Computed values

nickel titanium telluride (NiTi2Te4) (space group #12) / r2SCAN+rVV10 / net magnetization 0.00 μB per atom
PbPdO2 (space group Imma) / HSE / theoretical min. direct gap 1.38 eV
BN: monolayer hexagonal BN with 3 C added and 2 N removed, structure ee7542 / PBEsol / net change in energy since the start -4.94 eV
samarium ruthenium aluminum boride (SmRu2Al2B) (space group #123) / r²SCAN / theoretical density 7.17 g/cm^3 / E_compound − E_competing phases -28 meV per atom / DOS(E_F) 0.40 per eV per atom
Li3 O6 Sb1 Zn2 (space group #12) / r²SCAN / theoretical density 5.32 g/cm^3 / E_compound − E_competing phases 13 meV per atom / E_coh per atom 4.15 eV/atom
tetragonal double perovskite Sr2GaSbO6 / rev-vdW-DF2 / theoretical density 6.18 g/cm^3 [experiment: density 6.22 g/cm³ (tetragonal)]
praseodymium rhodium phosphide (PrRh2P2) (space group #129) / r²SCAN / theoretical density 8.15 g/cm^3 / E_compound − E_competing phases 5 meV per atom / DOS(E_F) 0.47 per eV per atom
LiTiPtAl (space group F-43m), (110) surface / r2SCAN+rVV10 / vacuum work function 3.58 eV
potassium sodium aluminum oxide (K3Na2AlO4) (space group #134) / GGA-PBE / formation energy -1.61 eV/atom
lanthanum ruthenium germanide (LaRu2Ge2) (space group #139), (001)-oriented surface / r²SCAN / vacuum work function 2.25 eV
TiVS4 (space group C2/m) / r2SCAN+rVV10 (remark: the magnetic order is undecided) / maximum local magnetic moment 1.07 Bohr magnetons / magnetic polarization J 0.11 T / abs(P(E_F)) 83 % / energy advantage of parallel spin alignment over the best alternative arrangement 2 meV per magnetic atom
9 µm of 2H-AlN, doped to 2e15 cm⁻³ / GGA-PBEsol / formation energy relative to the binaries 0.0 meV per atom